| Compound | Symmetry | System | Method | Remark | ω_max(Γ) [1/cm] |
|---|---|---|---|---|---|
| Au2HgGeTe4 | I-42m | +1% uniaxial strain along [100], other dimensions held | PET-MAD-S 1.6 (machine-learned potential) | without LO-TO splitting | 198 |
| RbO2Cl | Cmcm | - | r2SCAN | without LO-TO splitting | 829 |
| SrMg2Au | Cmcm, no. 63 | - | MACE-MPA-0 (machine-learned potential) | without LO-TO splitting | 221 |
| SrBi2O6 | P-31m, no. 162 | at 12 gigapascals | PBEsol | without LO-TO splitting | 624 |